DFT results

| Crystal | Space group | Functional | Remark | Result |
|---|---|---|---|---|
| Mg5In4 | I4/mmm | r2SCAN | - | unscreened Drude plasma energy 7.58 eV; smallest principal value of unscreened ħω_p 7.34 eV; lowest bulk plasmon energy 11.38 eV; negative of the ratio of the real to the imaginary part of the permittivity at 633 nm 1.9; opaque-surface solar absorptance α<sub>sol</sub> 13 %; luminous transmittance T<sub>lum</sub> for a 10 nm thin film 15 % |
| ThNiAl | P-62m | r2SCAN | - | absolute value of the nuclear quadrupole coupling constant of aluminum 2.18 MHz; highest nuclear quadrupole resonance frequency of aluminum 0.579 MHz |
| BiRhSe | P2<sub>1</sub>/c | r2SCAN | - | V/N 22.0 Å³/atom |
| K<sub>6</sub>ZnS<sub>4</sub> | P6<sub>3</sub>mc | r2SCAN+rVV10 | - | average net Bader charge per K atom 0.78 e; average net Bader charge per Zn atom 0.87 e; average net Bader charge per S atom -1.39 e |
| TiNbSb | Pnma | r2SCAN | - | electronic density of states N(E<sub>F</sub>) with SO coupling 0.54 per eV per atom |
| CaMg8 | I4/mmm | r2SCAN | - | spectral extent of optical hyperbolicity 0.00 eV; mean interband ε″ (800–2500 nm) 65 |
| AgScS2 | P3m1 | r2SCAN | - | B/G 3.60; longitudinal sound velocity v<sub>L</sub> 4.85 km/s; v<sub>t</sub> 2.18 km/s; average speed of sound 2.46 km/s; T<sub>D</sub> 266 K; minimum phonon thermal conductivity 0.68 W/mK |
| Ag<sub>2</sub>HgSCl<sub>2</sub> | Cmc2<sub>1</sub> | r2SCAN+rVV10 | - | per-atom electron population of the occupied Cl(3p) states 5.6; centroid of the occupied Cl 3p PDOS (E<sub>VBM</sub> = 0) -2.94 eV |
| HfPd4Pt4 | I4/mmm | r2SCAN | metallic, and in good metals electrons carry most of the heat | B/G 3.12; longitudinal sound velocity v<sub>L</sub> 4.34 km/s; v<sub>t</sub> 2.06 km/s; average speed of sound 2.31 km/s; T<sub>D</sub> 276 K; minimum phonon thermal conductivity 0.76 W/mK |
| SrMg2In | Cmcm | r2SCAN | - | per-atom electron population of the occupied In(5s) states 1.7; occupied In 5s band center relative to the Fermi level -5.45 eV; per-atom electron population of the occupied In(5p) states 3.7; occupied In 5p band center relative to the Fermi level -1.56 eV |
| RbNa2RhH6 | P-3m1 | r2SCAN shifted to the HSE06 gap | - | photon energy hν at the 1 per micron onset of direct absorption 3.66 eV; computed absorption threshold measured from the band-gap energy 0.20 eV; photon energy hν at the 10 per micron onset of direct absorption 4.67 eV; absorption coefficient at 589 nm from direct transitions 0.00 per μm; ideal solar cell efficiency η (thickness L = 0.5 μm, direct absorption) 0.8 % |
| LaNiCuGa | R3m | r2SCAN | - | average net Bader charge per La atom 1.39 e; average net Bader charge per Ni atom -0.66 e; average net Bader charge per Cu atom -0.51 e; average net Bader charge per Ga atom -0.22 e |
| Li<sub>2</sub>PdPb<sub>2</sub> | Fddd | r2SCAN | - | wavelength at the reflectance minimum 520 nm; reflectance at the dip minimum 42 % |
| Cs3Dy3HfS8 | R-3m | r2SCAN+rVV10 | - | m<sub>n</sub>* parallel to the (001) plane 0.48 m₀; conduction-band effective mass along c 0.81 m₀ |
| Cs<sub>2</sub>KLuSb<sub>2</sub> | Ibam | r2SCAN+rVV10 shifted to the HSE06 gap | - | RI (long-wavelength limit) 2.46; ion-clamped dielectric constant 6.05; index of refraction at 589 nm 3.01; double refraction at long wavelengths 0.143; birefringence (λ = 589 nm) 0.365; photon energy hν at the 1 per micron onset of direct absorption 1.95 eV |
| TlMgCrF<sub>6</sub> | Ima2 | r2SCAN+U | - | energy separation to the next valence band of the same spin 0.09 eV |